Formula, Space group, Method, Mixing energy relative to GeO2 and SnO2 in the P42/mnm structure [meV/atom]
SnGe3O8, Immm, PET-OMAD-S+D3(BJ) (machine-learned potential), 37.23